Cs2GeI6 in Fm-3m; GGA-PBE (remark: doubtful: it includes the strain energy of another functional's geometry); formation energy -0.9 eV/atom